First-principles data

Within r2SCAN+rVV10, from the optical spectrum, SrPtBi (space group Pnma) is found to have an intraband plasma frequency of 3.08 eV.